First-principles data

orthorhombic perovskite ZrSrO3 (space group Pnma) by GGA-PBE => computed E_g (direct) 3.733 eV